RPA@PBEsol//r²SCAN+rVV10 run on H₂S adsorption on OH- and H-covered Si(100)-2×1, one OH and one H per dimer, all OH on the same side of the row, molecularly adsorbed at 0.85 per nm² (remark: not checked against measurements) finished: energy of adsorption, negative when adsorption is favorable = -0.29 eV
r²SCAN+rVV10 run on MoO₂Cl₂/diamond(100)-(2×1) with one H on every dimer atom, molecularly adsorbed at 0.99 per nm² (remark: not checked against measurements) finished: energy of adsorption, negative when adsorption is favorable = -0.38 eV
rev-vdW-DF2 run on C2H4 adsorbed on bare W(110), coverage 0.88 per nm², intact (remark: the same calculation in r2SCAN+rVV10 missed its lab check) finished: energy of adsorption, negative when adsorption is favorable = -1.88 eV
r²SCAN+rVV10 in VASP run on CH₂F₂ adsorbed at the bare (110) facet of RuAl, molecularly adsorbed at 1.00 per nm² (remark: this method missed its lab check) finished: energy of adsorption, negative when adsorption is favorable = -0.34 eV